First-principles data

According to HSE, F_O in alpha-Al₂O₃ (net charge -1, off-centre F in the optimised geometry, akin to an interstitial with an adjacent vacancy) has an interatomic distance between F and the closest of the aluminum atoms neighboring it or its unrelaxed position of 1.74 Å, a F–Al bond-stretching force constant (closest Al atom among the neighbours of F and of its original site) of 13.3 eV/Å², a 2nd shortest F–Al distance, counting neighbors of F and of its unrelaxed position of 1.92 Å, a k_stretch(F–Al) for the 2nd nearest Al neighbouring F or its starting site of 3.0 eV/Å², an interatomic distance between F and the closest of the oxygen atoms neighboring it or its unrelaxed position of 2.22 Å and a F–O bond-stretching force constant (closest O atom among the neighbours of F and of its original site) of 8.1 eV/Å².
At the r²SCAN level, F_As in cubic AlAs (q = +2, F displaced from the lattice site after relaxation) shows a distance r(F–Al) to the 2 nearest Al atoms adjacent to F or to its site before relaxation of 1.91 Å, a F–Al stretching force constant for the 2 nearest Al atoms among the neighbors of F and of its initial site of 2.3 eV/Å², a F–Al distance (3rd to 4th nearest Al among the neighbors of F and of its initial site) of 3.68 Å and a F–Al stretching force constant for the 3rd to 4th nearest Al among the neighbors of F and of its initial site of -0.2 eV/Å².